HSE06 predicts that an C atom in an interstitial position near the boundary between nitrided SiO2 and 4H-SiC polar faces (0.4 Å into the 4H-SiC from interface 1, the Si face, (0001), of 4H-SiC against nitrided SiO2, bonded to 4 Si at charge +2, bonded to 4 Si at charge -2) (remark: one site in one model; the defect moves or rebonds away from this site; a charge may be bound only by the small cell; its depth differs with its charge; this method missed its lab check) has an E_vert(+2 → +1) − E_V in 4H-SiC of 1.26 eV, an energy gained by relaxing the defect in charge state +1 from the geometry of charge state +2 of 0.66 eV, an E_vert(+1 → +2) − E_V in 4H-SiC of -0.04 eV, an energy gained by relaxing the defect in charge state +2 from the geometry of charge state +1 of 0.64 eV and a total mass-weighted displacement, +2/+1 of 1.5 amu^½ Å.